Within r²SCAN+rVV10, ScPuBr4 (P-1) is found to have an E_exf of 12.5 meV Å⁻², an exfoliation energy of 56 meV atom⁻¹ and an exfoliation energy relative to a lower-energy bulk stacking of 13.1 meV Å⁻².
Within r²SCAN+rVV10, Ni2VS3 (P21/m) is found to have an E_exf of 24.3 meV Å⁻², an exfoliation energy of 69 meV atom⁻¹, a monolayer DOS at E_F of 0.52 per eV per atom, a monolayer WF of 5.45 eV and a net magnetic moment of the monolayer of 0.46 μB per formula unit.